{"formula": "LaPt2Al2", "sg": "I4/mmm", "xc": "r2SCAN", "modulus of rigidity (G) [GPa]": 23, "Young's modulus [GPa]": 64}
{"formula": "ZnHf2N", "sg": "P6_3/mmc, no. 194", "xc": "r2SCAN", "E_f [eV/atom]": -1.04}